Computed values

When a defect pair of a substitutional Sb dopant and interstitial Cl in diamond cubic silicon in #227 (most favourable atomic arrangement for each defect charge) is calculated with r2SCAN, the V_rel (q = 0) is 29.6 Å^3, the lower bound over defect orientations of the formation energy change per unit tensile biaxial strain in the (001) plane, defect charge 0 is -241 meV/%, the maximum dE_f/dε over defect orientations for biaxial tensile strain in the (001) plane, charge state 0 is -207 meV/%, the rate of change of the formation energy with uniaxial-stress tensile strain along [110], q = 0, lowest value over orientations is -183 meV/% and the highest slope of formation energy vs. tensile strain among defect orientations, uniaxial stress along [110], charge 0 is -41 meV/%.